First-principles data

Calculations on the reaction Ni(acac)* → Ni(CH3C(O)CHC(CH2)O)* + H* on Si-terminated NiSi2(111) (acac: acetylacetonate) with rev-vdW-DF2 (remark: the barrier may be far too high, as the path may not begin at the reactant's lowest pose) yield a C-H separation at the saddle point for the dissociating bond of 1.41 Å, a magnitude of the TS imaginary frequency with the slab atoms held fixed of 889 cm^-1, a net adsorbate charge at the transition state from Bader analysis of -1.54 e and a ZPE correction to the forward barrier of -0.16 eV.

Calculations on randomly distributed O interstitials in TaSi2 (P6_222) (concentration of 12.2 per 100 host sites, no thermal vibrations, isotropic average) with PBEsol + Kubo-Greenwood (remark: not checked against measurements; the interstitials may not be on their most stable site; another site could change it twofold or more) yield a residual (zero-temperature) resistivity of 257 uOhm cm and a specific residual resistivity of the defects ρ0/c of 21 μΩ cm per % of sites.

With harmonic transition-state theory on RPBE//rev-vdW-DF2, we obtain for the OH(a) → H(a) + O(a) dissociation step on the Al-terminated Al3Ta(110) facet a decadic logarithm of the forward rate coefficient in s⁻¹ at 200 °C of 3.7, a decadic logarithm of the forward rate coefficient in s⁻¹ at 300 °C of 5.3 and a decadic logarithm of the forward rate coefficient in s⁻¹ at 400 °C of 6.4.

Calculations on an In atom (neighbours O at 2.12, 2.18, 2.24, 2.26 and 2.30 Å; H at 1.85 Å; nearest metal In at 3.09 Å; 1.85 Å from the defect) at an O vacancy holding one H (charge +1; as H on metal; the missing O was bonded to 3 In; nearest metals In at 2.1 Å, In at 2.3 Å, In at 2.6 Å, In at 2.9 Å and In at 3.3 Å) in amorphous In-Ga-Zn-O (In:Ga:Zn = 5:1:6) with LAK on r²SCAN geometries (remark: such values missed their lab check, which had only other elements; a learned potential made the glass) yield a quadrupole coupling constant C_Q of ¹¹⁵In of 196 MHz and a quadrupolar asymmetry of 0.22.

Calculations on the reaction Ti-O + NH3 → Ti-NH2 + H-O of one molecule with one Ti-O bond in non-crystalline TiO2 (breaking one 1.78 Å bond, chosen for its low saddle-point energy, between an attacked Ti with 5 O ligands and a leaving O linking 2 Ti at an angle of 131°) with r²SCAN+rVV10 (remark: a learned potential made the glass; other bonds change too; the attacked bond doesn't fully break) yield a zero-point energy correction to the transition-state energy relative to the free gas and the empty glass of 0.00 eV and a ZPE correction to the reaction energy (from the gas-phase molecule and pristine glass) of 0.10 eV.

Calculations on a complex of a nitrogen vacancy and a silicon-on-nitrogen antisite in β-Si3N4 (charge -3, spin 1/2, on the N site with 3 Si at a mean 1.74 Å and the N site with 3 Si at a mean 1.74 Å, about C1 symmetry, nucleus: Si with 4 N at 1.69 to 1.75 Å, 5.23 Å from the atom with the most spin) with PBEsol on HSE06 geometries yield a site spin magnetisation (Voronoi-cell integration) of 0.012 electrons.

With r²SCAN+rVV10, we obtain for Si2H6 adsorbed on hydroxylated monoclinic ZrO2(-111), with 4.5 bridging OH per nm² (coverage 0.75 per nm², intact) (remark: a bond of the surface opens) a length of the shortest adsorbate-to-surface H-Zr bond of 2.04 Å, a length of the shortest adsorbate-to-surface Si-O bond of 1.85 Å, a largest Si-H bond length change upon adsorption of 0.186 Å and a largest Δd(Si-Si) on adsorption of 0.041 Å.

With ωB97M(2)//PBE0-D3(BJ), we obtain for the gas-phase reaction TiCl2(NMe2)2 → TiCl2(NMe2) + NMe2 (remark: not checked against measurements) a BDE_298 of 323.9 kJ mol⁻¹.

Calculations on V_O near the a-HfO2/a-Al2O3 interface (5.5 Å into the amorphous HfO2 from interface 1, total charge +2, reaction: H in the O vacancy + H on a nearby anion → the vacancy + H2) with HISS + transition-state theory with a kT/h prefactor (remark: one path at one site in one model; not checked against measurements) yield a decadic logarithm of the ZPVE-corrected rate constant of the reverse reaction in s⁻¹ at 125 °C of 9.5 and a decadic logarithm of the ZPVE-corrected rate constant of the reverse reaction in s⁻¹ at 400 °C of 11.1.

Calculations on an In atom (with a share of the trapped electrons; neighbours O at 2.19, 2.19, 2.20 and 2.37 Å; nearest metal In at 2.85 Å; 2.05 Å from the defect) at an O vacancy (charge 0; the missing O was bonded to 4 In; nearest metals In at 1.9 Å, In at 2.0 Å, In at 2.6 Å, In at 2.6 Å and In at 3.6 Å) in amorphous In-Ga-Zn-O (In:Ga:Zn = 3:1:1) with r2SCAN (remark: not checked against measurements; a learned potential made the glass; with the core hole its sign may differ) yield an initial-state ΔBE(In 1s) vs. the In mean in the defect-free film of 0.48 eV and a defect-induced initial-state shift in the In 1s binding energy of the same atom of 0.35 eV.

Calculations on Au on W's site in 2H-WSe2 (P63/mmc) with DD-RSH-CAM (remark: a charge may not be stable) yield a lowest stable net charge of -2 e.

Calculations on the transition state for the gas-phase ligand-exchange reaction B(CH3)3 + Zn(C2H5)2 → B(CH2CH3)(CH3)2 + Zn(C2H5)(CH3) (reaction step 2 of 2 on the singlet potential energy surface) with ωB97X-D3(BJ) yield a r(Zn–C) for the bond made in the reaction of 2.03 Å and a MBO(Zn–C) for the bond formed during the reaction of 0.79.

With optB88-vdW//r²SCAN+rVV10, we obtain for an inhibitor layer of acetylacetone (enol) (bound by Hacac + OH* → C5H7O2* + H2O) on OH-terminated amorphous Ta2O5 (4.7 OH nm⁻²) (1.27 nm² of surface per supercell) (remark: r2SCAN+rVV10 missed its lab check on layers' densities and losses; one patch of a glass that a learned potential made; the slab has a lower form) a saturation density of molecules, until sites are exhausted or further molecules bind over 1.0 eV more weakly than the first of 3.1 molecules per nm².

With HSE06+rVV10 on r²SCAN+rVV10 geometries, we obtain for one Sn atom on free-standing pristine monolayer GaSe (remark: the same calculation in r2SCAN+rVV10 missed its lab check; may not be converged) a saddle-point energy for permeation relative to the free atom of 0.21 eV.

Calculations on arsenic-doped 2H-MoSe2 (P63/mmc) at a doping level of 3.2×10²⁰ atoms/cm³ (1% Se-site substitution) (layered bulk crystal, periodic neutral dopants, pristine r2SCAN+rVV10 cell, no SOC) with r²SCAN on r²SCAN+rVV10 geometries (remark: not checked against measurements) yield a band velocity at EF normalised to the undoped value after correction for band folding by the dopant array of 0.95, a spectral weight of the unfolded band at the Fermi surface of 80 %, an As-projected weight of the band at EF of 3.7 % and a site-projected band weight at the Fermi surface (replaced atom, before doping) of 0.3 %.

With rev-vdW-DF2, we obtain for the band of the antisymmetric deformation of SiH3 bonded to Si (2 modes per cell) at the reacting site after the step Si2H6(g) → Si2H5* + H* (at neighbouring atoms of two dimers in one row (bare Si and bare Ge)) on adsorbate-free Si(001)-(2x1) (computational cell 2.4 nm² in area) (remark: not checked against measurements; the product may have lower forms) an IIR per cell (E ⊥ surface) of 53 km/mol.